Simulation summary

r2SCAN predicts that AgAl4 (R-3m) has an E_f of -0.01 eV/atom. r2SCAN gives Ho2NiSi (P21/m) a density of 8.31 g/cc, a decomposition energy (negative if stable) of 30 meV atom⁻¹ and an electronic DOS g(E_F) of 0.32 per eV per atom.